Simulation summary

| compound | system | functional | remark | thermochemical threshold energy at 0 K [eV] |
|---|---|---|---|---|
| gas-phase dissociative ionization e⁻ + Ru(allyl)(CO) → Ru(allyl)⁺ + CO + 2 e⁻ | - | PBE0-D3(BJ)//ωB97X-D3(BJ) | not checked against measurements | 8.82 |
| gas-phase electron-impact dissociative ionization PbH<sub>2</sub> + e⁻ → H⁺ + PbH + 2e⁻ | - | ωB97M-V//ωB97X-D3(BJ) | not checked against measurements | 15.62 |
| gas-phase dissociative electron attachment e⁻ + AlCl(NHtBu) → AlCl⁻ + NHtBu | - | r²SCAN-D4//ωB97X-D3(BJ) | not checked against measurements | 2.06 |
| gas-phase dissociative ionization e⁻ + InCl2(SMe) → InCl2⁺ + SMe + 2 e⁻ | - | ωB97M-V//ωB97X-D3(BJ) | not checked against measurements | 10.89 |
| gas-phase electron-impact dissociative ionization CHF<sub>2</sub>Cl + e⁻ → F⁺ + CHFCl + 2e⁻ | - | PBE0-D3(BJ)//ωB97X-D3(BJ) | - | 22.33 |
| electron-induced dipolar dissociation of gaseous RuF3Cl into F⁻ and RuF2Cl⁺ | - | B2GP-PLYP-D3(BJ)//ωB97X-D3(BJ) | not checked against measurements; a ground state's spin is unsure | 9.94 |
| gas-phase dissociative electron attachment e⁻ + InBr3(NCMe) → InBr3⁻ + MeCN | NCMe: acetonitrile | PBE0-D3(BJ)//ωB97X-D3(BJ) | not checked against measurements | -1.62 |
| the gas-phase dissociative electron attachment e⁻ + Htfac → CH3C(O)CHC(CF2)OH + F⁻ | parent molecule: trifluoroacetylacetone (enol) | ωB97M-V//ωB97X-D3(BJ) | not checked against measurements | 1.57 |
| gas-phase dissociative electron attachment e⁻ + As(OMe)2 → As(OMe)⁻ + OCH3 | - | PBE0-D3(BJ)//ωB97X-D3(BJ) | not checked against measurements | 2.04 |
| gas-phase dissociative electron attachment e⁻ + SnMe3(NCO) → SnMe3 + NCO⁻ | - | PBE0-D3(BJ)//ωB97X-D3(BJ) | not checked against measurements | 0.72 |
| gas-phase dissociative ionization e⁻ + SiMe2(OH)2 → SiMe2(OH) + OH⁺ + 2 e⁻ | - | PBE0-D3(BJ)//ωB97X-D3(BJ) | not checked against measurements | 18.45 |
| gas-phase dissociative electron attachment e⁻ + pyrrole → C4H4N (SMILES C1=C[N]C=C1) + H⁻ | - | B2GP-PLYP-D3(BJ)//ωB97X-D3(BJ) | not checked against measurements | 3.52 |
| F⁻ production by DEA to gas-phase TiF<sub>2</sub>Cl with TiFCl as the neutral fragment | - | B2GP-PLYP-D3(BJ)//ωB97X-D3(BJ) | not checked against measurements | 2.86 |
| gas-phase ion-pair formation e⁻ + GaMe2(nBu) → GaMe(nBu)⁺ + CH3⁻ + e⁻ | - | r²SCAN-D4//ωB97X-D3(BJ) | not checked against measurements | 8.72 |
| e + Ti(O)H<sub>2</sub> → H + Ti(O)H+ + 2e (dissociative ionization, gas phase) | - | ωB97M-V//ωB97X-D3(BJ) | not checked against measurements | 10.32 |
| e + InFCl<sub>2</sub> → Cl + InFCl+ + 2e (dissociative ionization, gas phase) | - | PBE0-D3(BJ)//ωB97X-D3(BJ) | not checked against measurements | 12.10 |
| gas-phase electron-impact dissociative ionization ZnCl<sub>2</sub> + e⁻ → Cl⁺ + ZnCl + 2e⁻ | - | ωB97M-V//ωB97X-D3(BJ) | not checked against measurements | 17.39 |
| gas-phase dissociative electron attachment e⁻ + CuCp(NCMe) → Cu(NCMe) + Cp⁻ | NCMe: acetonitrile | B2GP-PLYP-D3(BJ)//ωB97X-D3(BJ) | not checked against measurements | 1.74 |
| the gas-phase ion-pair formation e⁻ + RuCp(SiH3)(CO) → RuCp(CO)⁺ + SiH3⁻ + e⁻ | - | B2GP-PLYP-D3(BJ)//ωB97X-D3(BJ) | not checked against measurements | 8.95 |
| gas-phase dissociative electron attachment e⁻ + PCl2(OtBu) → PCl(OtBu)⁻ + Cl | - | ωB97M-V//ωB97X-D3(BJ) | not checked against measurements | 2.42 |
| the gas-phase dissociative electron attachment e⁻ + InHF → InH + F⁻ | - | B2GP-PLYP-D3(BJ)//ωB97X-D3(BJ) | not checked against measurements | 0.20 |
| the gas-phase ion-pair formation e⁻ + GeS2 → GeS⁺ + S⁻ + e⁻ | - | r²SCAN-D4//ωB97X-D3(BJ) | not checked against measurements | 10.75 |
| F⁻ production by DEA to gas-phase TeO<sub>2</sub>F with TeO<sub>2</sub> as the neutral fragment | - | r²SCAN-D4//ωB97X-D3(BJ) | not checked against measurements | -0.67 |
| gas-phase dissociative ionization e⁻ + SiH2(tBu) → SiH2⁺ + tBu + 2 e⁻ | - | ωB97M-V//ωB97X-D3(BJ) | not checked against measurements | 11.27 |